Computed values

[DFT-PBEsol] orthorhombic Hf2CuSi4(061) (Cmcm): work function = 4.59 eV
[r2SCAN+rVV10] AgMg2InTe4 (I-42m), (101) surface: surface energy = 0.49 J/m2
[DFT-r2SCAN] rhombohedral La6WO12(0001) (R-3): adsorption energy of H on an anion = 0.49 eV
[r2SCAN+U] orthorhombic CaVO3 (Pnma), element: O, face: (1 0 0): energy of a vacancy of O in a face = 2.43 eV
[r2SCAN+rVV10] orthorhombic Ca2GdO3 (Immm): magnetic moment = 0.00 μB/atom
[DFT (LDA)] hexagonal SrLaNi8B2(11-21) (P6/mmm), NSP calculation: surface energy = 2.13 J/m2
[DFT-r2SCAN] rhombohedral Pd3CuGa4 (R3): bulk modulus = 142 GPa
[DFT-r2SCAN] tetragonal NiAsO4 (I4_1md): density = 5.91 g/cm³, energy above competing phases = 29 meV/atom, cohesive energy = 4.33 eV/atom
[DFT-r2SCAN] monoclinic sodium hafnate (C2/m): formation energy = -2.85 eV/atom
[HSE06+D3] orthorhombic Ag2SnTe2S (Cmc2_1): formation energy = -0.15 eV/atom
[DFT-HSE06] BaCu2S2 (Pnma): calculated least direct gap = 2.07 eV, calculated band gap with spin-orbit coupling = 2.06 eV [experiment: band gap = 2.3 eV (α)]
[DFT-r2SCAN] orthorhombic Sr3NdMn2O8 (Amm2): density = 5.88 g/cm³, energy above competing phases = -13 meV/atom, states at Fermi level = 0.06 per eV per atom
[DFT-r2SCAN] orthorhombic PdPt15Se16 (Fmmm): density = 10.29 g/cm³, energy above competing phases = 18 meV/atom, cohesive energy = 4.43 eV/atom
[DFT-r2SCAN] monoclinic ScZr5N6 (C2/m): adsorption energy of F by r2SCAN = -2.61 eV
[a hydrogen-like model (on r2SCAN's band mass)] tetragonal InGaN2 (I-42d), Ge_In center (remark: a hydrogen-like estimate): defect's donor level by HSE06, below the conduction-band bottom = 0.01 eV, defect's deepest level by HSE06, from the nearer band edge = 0.01 eV
[r2SCAN+rVV10] Li3ScBr6 (C2): density = 3.74 g/cm³, energy above competing phases = 3 meV/atom, cohesive energy = 3.62 eV/atom
[DFT-r2SCAN] rhombohedral Nb5W3 (R3m): density = 12.39 g/cm³, energy above competing phases = 8 meV/atom, cohesive energy = 7.03 eV/atom, states at Fermi level = 0.87 per eV per atom
[DFT-r2SCAN] Fe9Co7 (Pm-3m), interstitial O (remark: with a doubt in its output): binding energy of one added O atom = 0.06 eV
[DFT-r2SCAN] hexagonal Lu2Mn12P7 (P-6): shear modulus = 79 GPa, Young's modulus = 183 GPa
[DFT-r2SCAN] cubic Ca3TlN (Pm-3m): density = 4.75 g/cm³, energy above competing phases = 26 meV/atom, cohesive energy = 3.39 eV/atom, states at Fermi level = 0.55 per eV per atom
[DFT-r2SCAN] tetragonal AgCuZnSiTe4 (I-4): bulk modulus = 52 GPa
[the study of a defect in HSE06 (with r2SCAN's lattice and size correction)] tetragonal CdIn2GeN4 (I-42m), Co_Cd center: defect's donor level by HSE06, below the conduction-band bottom = 0.79 eV, defect's deepest level by HSE06, from the nearer band edge = 0.36 eV
[DFT-r2SCAN] triclinic copper tungstate: magnetic moment = 0.00 μB/atom
[DFT-r2SCAN] trigonal Hf16N (P-3m1), NSP calculation: density = 13.20 g/cm³, cohesive energy = 6.52 eV/atom, states at Fermi level = 0.555 per eV per atom